a layer of atomic N on the Al/Ru-terminated RuAl(110) surface, 5.3 N atoms/nm²; rev-vdW-DF2 (remark: this method missed its lab check on pure metals); mean adsorption energy per N atom (N taken from gaseous NH3 minus 3/2 H2, negative if exothermic) 0.11 eV